Simulation summary

DFT-HSE06 gives the complex formed by an aluminum atom occupying a silicon lattice site and an interstitial fluorine atom (Al_Si–F_i) in alpha-quartz SiO2 (remark: Al_Si–F_i can rearrange into a lower defect; F_i(+1) can rearrange into a lower defect; F_i can rearrange into a lower defect) a complex binding energy (Al_Si (q = 0) + F_i (q = +1) -> (Al_Si-F_i) (q = +1), positive = bound) of 0.76 eV.

DFT-HSE06 predicts that Sc on Hf's site next to interstitial H in monoclinic HfO2 (P21/c) has a complex binding energy (Sc_Hf (q = 0) + H_i (q = +1) -> (Sc_Hf-H_i) (q = +1), positive = bound) of 0.27 eV, a complex binding energy (Sc_Hf (q = -1) + H_i (q = +1) -> (Sc_Hf-H_i) (q = 0), positive = bound) of 0.50 eV and a complex binding energy (Sc_Hf (q = -1) + H_i (q = -1) -> (Sc_Hf-H_i) (q = -2), positive = bound) of -0.13 eV.

DFT-r2SCAN predicts that the complex formed by an aluminum atom occupying an indium lattice site and a gallium atom occupying an indium lattice site (AlIn–GaIn) in bixbyite In2O3 (Ia-3) has a complex binding energy (Al_In (q = +1) + Ga_In (q = 0) -> (Al_In-Ga_In) (q = +1), positive = bound) of 0.07 eV and a complex binding energy (Al_In (q = 0) + Ga_In (q = 0) -> (Al_In-Ga_In) (q = 0), positive = bound) of -0.16 eV.

DFT-HSE06 gives the complex formed by an aluminum atom occupying a hafnium lattice site and an interstitial hydrogen atom (Al_Hf–H_i) in ordered Hf0.5Zr0.5O2 (Pc) (chemically ordered alloy) a complex binding energy (Al_Hf (q = 0) + H_i (q = +1) -> (Al_Hf-H_i) (q = +1), positive = bound) of 0.27 eV, a complex binding energy (Al_Hf (q = -1) + H_i (q = +1) -> (Al_Hf-H_i) (q = 0), positive = bound) of 0.80 eV and a complex binding energy (Al_Hf (q = -1) + H_i (q = -1) -> (Al_Hf-H_i) (q = -2), positive = bound) of 0.00 eV.

DFT-r2SCAN gives the complex formed by a nitrogen atom occupying an oxygen lattice site and an interstitial copper atom (N_O–Cu_i) in corundum (Al2O3) (remark: the host may rearrange around N_O–Cu_i(-2); the host may rearrange around Cu_i(-1)) a complex binding energy (N_O (q = -1) + Cu_i (q = -1) -> (N_O-Cu_i) (q = -2), positive = bound) of 0.25 eV.

DFT-r2SCAN predicts that the carbon–vacancy pair (CSi–VSi) in diamond cubic Si (remark: the host may rearrange around v_Si(-2)) has a complex binding energy (C_Si (q = 0) + V_Si (q = -2) -> (C_Si-V_Si) (q = -2), positive = bound) of 0.52 eV.

DFT-r2SCAN predicts that the complex formed by a germanium atom occupying a gallium lattice site and an indium atom occupying a gallium lattice site (GeGa–InGa) in beta-Ga2O3 has a complex binding energy (Ge_Ga (q = +1) + In_Ga (q = 0) -> (Ge_Ga-In_Ga) (q = +1), positive = bound) of 0.03 eV.

DFT-HSE06 gives B on Si's site next to Sc on Si's site in 4H-SiC (P63mc) a complex binding energy (E_F at the VBM, positive = bound) of 1.14 eV, a complex binding energy (E_F at midgap, positive = bound) of -0.38 eV, a complex binding energy (E_F at the CBM, positive = bound) of -0.38 eV and a complex binding energy (neutral defects, positive = bound) of 1.14 eV.

PBE0 predicts that the complex formed by a chlorine atom occupying an oxygen lattice site and a zinc monovacancy (ClO–VZn) in zincite (ZnO) has a complex binding energy (Cl_O (q = +1) + V_Zn (q = 0) -> (Cl_O-V_Zn) (q = +1), positive = bound) of 1.30 eV, a complex binding energy (Cl_O (q = +1) + V_Zn (q = -1) -> (Cl_O-V_Zn) (q = 0), positive = bound) of 1.63 eV and a complex binding energy (Cl_O (q = +1) + V_Zn (q = -2) -> (Cl_O-V_Zn) (q = -1), positive = bound) of 1.95 eV.

PBE0 gives the complex formed by an yttrium atom occupying an aluminum lattice site and an aluminum monovacancy (YAl–VAl) in wurtzite AlN (remark: Y_Al–v_Al can rearrange into a lower defect; v_Al can rearrange into a lower defect) a complex binding energy (Y_Al (q = 0) + V_Al (q = 0) -> (Y_Al-V_Al) (q = 0), positive = bound) of 0.21 eV, a complex binding energy (Y_Al (q = 0) + V_Al (q = -1) -> (Y_Al-V_Al) (q = -1), positive = bound) of 0.54 eV, a complex binding energy (Y_Al (q = 0) + V_Al (q = -2) -> (Y_Al-V_Al) (q = -2), positive = bound) of 0.65 eV and a complex binding energy (Y_Al (q = 0) + V_Al (q = -3) -> (Y_Al-V_Al) (q = -3), positive = bound) of 0.66 eV.

DFT-HSE06 predicts that the complex formed by a beryllium atom occupying a boron lattice site and a nitrogen monovacancy (BeB–VN) in h-BN (P63/mmc) has a complex binding energy (E_F at the VBM, positive = bound) of 2.45 eV, a complex binding energy (E_F at midgap, positive = bound) of 2.98 eV, a complex binding energy (E_F at the CBM, positive = bound) of 0.66 eV and a complex binding energy (neutral defects, positive = bound) of 5.64 eV.

DFT-HSE06 gives the complex formed by an arsenic atom occupying a nitrogen lattice site and a carbon atom occupying a gallium lattice site (AsN–CGa) in wurtzite GaN (remark: As_N–C_Ga(+5) may not be converged; As_N–C_Ga can rearrange into a lower defect) a complex binding energy (As_N (q = +1) + C_Ga (q = +2) + 2 h⁺ -> (As_N-C_Ga) (q = +5), positive = bound) of 2.16 eV.

DFT-HSE06 predicts that a vacancy of Ga next to a vacancy of O in InGaZnO4 (P2/m) (an ordered alloy) (remark: v_Ga can rearrange into a lower defect) has a complex binding energy (E_F at the CBM, positive = bound) of 2.19 eV.

DFT-HSE06 gives Be on Ga's site next to S on As's site in CuAu-I ordered InGaAs2 (P-4m2) (an ordered alloy) a complex binding energy (E_F at the VBM, positive = bound) of 0.39 eV, a complex binding energy (E_F at midgap, positive = bound) of 0.39 eV, a complex binding energy (E_F at the CBM, positive = bound) of 0.39 eV and a complex binding energy (neutral defects, positive = bound) of 1.02 eV.

DFT-HSE06 predicts that the complex formed by a nitrogen atom occupying an oxygen lattice site and an oxygen monovacancy (NO–VO) in anatase TiO2 (I41/amd) (remark: N_O–v_O(+7) may not be converged; a level of N_O–v_O may be missing) has a complex binding energy (E_F at midgap, positive = bound) of -0.35 eV.

DFT-HSE06 gives Al on Zr's site next to Sr on Zr's site in monoclinic ZrO2 (P21/c) a complex binding energy (Al_Zr (q = -1) + Sr_Zr (q = -2) -> (Al_Zr-Sr_Zr) (q = -3), positive = bound) of 0.24 eV.